Simulation summary

Calculations on the reaction Ta(CH3O)5(g) + Si2H6(g) → TaSi2(s) + 5 CO(g) + 21/2 H2(g) with RPBE//rev-vdW-DF2 (remark: this method missed its lab check, putting depositions too far uphill) yield an electronic energy change of the reaction, ΔE of 8.87 eV, a ΔG_rxn (200 °C, each gas at 1 bar) of -1.13 eV, a ΔG_rxn (300 °C, each gas at 1 bar) of -2.80 eV and a ΔG_rxn (400 °C, each gas at 1 bar) of -4.49 eV.
Calculations on the reaction Ru(dmbd)(CO)3(g) + 5/4 CH3CH2OH(g) → Ru(s) + 5/4 dmbd(g) + 5/4 CH3CHO(g) + 3/2 CO2(g) (dmbd: 2,3-dimethylbutadiene) with optB88-vdW//rev-vdW-DF2 (remark: this method missed its lab check, putting depositions too far uphill) yield an electronic energy change of the reaction, ΔE of 0.17 eV, a ΔG_rxn (200 °C, each gas at 1 bar) of -1.06 eV, a ΔG_rxn (300 °C, each gas at 1 bar) of -1.29 eV and a ΔG_rxn (400 °C, each gas at 1 bar) of -1.51 eV.
With rev-vdW-DF2, we obtain for the reaction MoOF4(g) + 2 H2O(g) → Mo(s) + 3/2 O2(g) + 4 HF(g) (remark: this method missed its lab check, putting depositions too far uphill) an electronic energy change of the reaction, ΔE of 8.53 eV, a ΔG_rxn (200 °C, each gas at 1 bar) of 6.80 eV, a ΔG_rxn (300 °C, each gas at 1 bar) of 6.47 eV and a ΔG_rxn (400 °C, each gas at 1 bar) of 6.14 eV.
Calculations on the reaction 1/2 [RhCl3]2(g) + 3/4 Si2H6(g) → Rh(s) + 3/2 SiCl2(g) + 9/4 H2(g) with RPBE//rev-vdW-DF2 (remark: this method missed its lab check, putting depositions too far uphill) yield an electronic energy change of the reaction, ΔE of -1.81 eV, a ΔG_rxn (200 °C, each gas at 1 bar) of -3.41 eV, a ΔG_rxn (300 °C, each gas at 1 bar) of -3.70 eV and a ΔG_rxn (400 °C, each gas at 1 bar) of -4.00 eV.
With rev-vdW-DF2, we obtain for the reaction Ir(C2H4)2Cp(g) + 41/4 O2(g) → Ir(s) + 9 CO2(g) + 4 H2(g) + 5/2 H2O(g) (remark: this method missed its lab check, putting depositions too far uphill) an electronic energy change of the reaction, ΔE of -42.66 eV, a ΔG_rxn (200 °C, each gas at 1 bar) of -45.27 eV, a ΔG_rxn (300 °C, each gas at 1 bar) of -45.73 eV and a ΔG_rxn (400 °C, each gas at 1 bar) of -46.21 eV.
Calculations on the reaction MoH2Cp2(g) + 2 SiCl4(g) + 4 H2(g) → MoSi2(s) + 2 CpH(g) + 8 HCl(g) with RPBE//rev-vdW-DF2 (remark: this method missed its lab check, putting depositions too far uphill) yield an electronic energy change of the reaction, ΔE of 3.98 eV, a ΔG_rxn (200 °C, each gas at 1 bar) of 1.65 eV, a ΔG_rxn (300 °C, each gas at 1 bar) of 1.14 eV and a ΔG_rxn (400 °C, each gas at 1 bar) of 0.65 eV.